DFT results

[DFT (r2SCAN)] Sm₄EuNi₃C in Pmmn: ρ = 7.68 g/cm^3, decomposition energy ΔEd (compound minus competing phases) = 40 meV atom⁻¹, DOS at the Fermi level = 0.60 per eV per atom
[DFT (r2SCAN)] Fe4GeSi in P3m1: ρ = 7.63 g/cm^3, decomposition energy ΔEd (compound minus competing phases) = 100 meV atom⁻¹, crystal binding energy relative to isolated atoms = 4.60 eV atom⁻¹, DOS at the Fermi level = 0.56 per eV per atom
[r²SCAN+rVV10] NaReSiO₆ in P2/c: ρ = 4.72 g/cm^3, decomposition energy ΔEd (compound minus competing phases) = 39 meV atom⁻¹, crystal binding energy relative to isolated atoms = 5.76 eV atom⁻¹
[DFT (r2SCAN)] GaTaO2 in Pmma: ρ = 7.89 g/cm^3, decomposition energy ΔEd (compound minus competing phases) = 59 meV atom⁻¹, crystal binding energy relative to isolated atoms = 6.26 eV atom⁻¹, DOS at the Fermi level = 0.07 per eV per atom
[DFT (r2SCAN)] Sr₂RuO₅ in P4/mcc: ρ = 4.96 g/cm^3, decomposition energy ΔEd (compound minus competing phases) = 130 meV atom⁻¹, crystal binding energy relative to isolated atoms = 5.06 eV atom⁻¹, DOS at the Fermi level = 0.11 per eV per atom
[DFT (r2SCAN)] FeRu₄AlB₂ in P6̄m2: ρ = 8.93 g/cm^3, decomposition energy ΔEd (compound minus competing phases) = 161 meV atom⁻¹, crystal binding energy relative to isolated atoms = 5.94 eV atom⁻¹, DOS at the Fermi level = 0.48 per eV per atom
[r²SCAN+U] Mn₂IrO₆ in P4₂/mnm: ρ = 7.37 g/cm^3, decomposition energy ΔEd (compound minus competing phases) = 6 meV atom⁻¹, DOS at the Fermi level = 0.15 per eV per atom
[r²SCAN+rVV10] Co₂GeTe₅ in Pnnm: ρ = 7.11 g/cm^3, decomposition energy ΔEd (compound minus competing phases) = 137 meV atom⁻¹, crystal binding energy relative to isolated atoms = 3.34 eV atom⁻¹, DOS at the Fermi level = 0.33 per eV per atom
[DFT (r2SCAN)] Nb₄Cr₃Cu₃ in P4/mmm: ρ = 7.72 g/cm^3, decomposition energy ΔEd (compound minus competing phases) = 359 meV atom⁻¹, crystal binding energy relative to isolated atoms = 4.44 eV atom⁻¹, DOS at the Fermi level = 0.53 per eV per atom
[DFT (r2SCAN)] Ga₂HfO₅ in Cmcm: ρ = 6.91 g/cm^3, decomposition energy ΔEd (compound minus competing phases) = 89 meV atom⁻¹, crystal binding energy relative to isolated atoms = 5.92 eV atom⁻¹
[r²SCAN+U] LiFeP₂O₇ in P1̄: ρ = 3.18 g/cm^3, decomposition energy ΔEd (compound minus competing phases) = 160 meV atom⁻¹
[DFT (r2SCAN)] MnCo₂B₂ in Cmmm: ρ = 6.99 g/cm^3, decomposition energy ΔEd (compound minus competing phases) = 158 meV atom⁻¹, crystal binding energy relative to isolated atoms = 5.20 eV atom⁻¹, DOS at the Fermi level = 0.36 per eV per atom